Formula	Symmetry	Functional	Remark	Lowest optical phonon at the zone centre (negative if imaginary) [cm⁻¹]
Zn3Pt6Mo2Cr	Cmmm	SevenNet-l3i5 (machine-learned potential)	not the ground state	48.18